Simulation summary

Calculations on a N–Hf defect pair (N_O–Hf_Y) in cubic yttrium(III) oxide (charge +1, spin 1/2, on the Y site with 6 O at a mean 2.28 Å, about C1 symmetry, nucleus: Y with 5 O at 2.21 to 2.31 Å and 1 N at 2.50 Å, 2.5 Å from the atom with the most spin) with HSE (remark: the isotropic part lacks core polarization) yield a smallest-magnitude principal value of the ⁸⁹Y hyperfine tensor of -11.2 MHz, a ⁸⁹Y HFC principal value (middle in magnitude) of -11.4 MHz and a largest-magnitude principal value of the ⁸⁹Y hyperfine tensor of -28.4 MHz.